First-principles data

| Formula | Symmetry | Case | Method | Remark | Result |
|---|---|---|---|---|---|
| Re4S5Se3 | Cm | - | r²SCAN+D3(BJ) | - | average volume per atom 18.8 Å³ per atom |
| Nb5Pt3 | Cmmm | - | PET-MAD-S 1.6 (machine-learned potential) | doubtful: it relaxed to a cell whose proportions differ from the given one's by over 8% | softest optical mode frequency at q = 0 (negative if unstable) 70.06 cm^-1 |
| RaAl2Br6 | R3 | on the lattice of RaGa2Br6 | rVV10 | - | computed Eg 3.26 eV |
| K2SnMg2Te4 | C2/m | on the lattice of Tl2SnMg2Te4 | HSE06 | without LO-TO splitting | highest phonon wavenumber at q = 0 (without LO–TO splitting) 301 cm^-1 |
| CaMg3Zn | I4mm | - | AM05 | - | E_f -0.03 eV atom⁻¹ |
| Mg2CoZn2Cu | C2/m | - | r²SCAN-L | - | DOS near EF (about ±0.4 eV) 0.474 states/eV per atom; formation energy referenced to the R-3m phases of Mg2CoZn3 and Mg2CoCu3 -27.54 meV atom⁻¹ |
| KSr4 | R-3m | - | PBEsol | - | DOS near EF (about ±0.2 eV) 1.078 states/eV per atom; Hill shear modulus 4.82 GPa; VRH-averaged elastic modulus E 12.51 GPa; elastic tensor component C11 22.64 GPa; elastic tensor component C12 6.44 GPa; elastic tensor component C13 2.39 GPa |
| Mo6AgNi | Pm-3 | - | HSE06 | doubtful | DOS near EF (about ±0.2 eV) 0.561 states/eV per atom |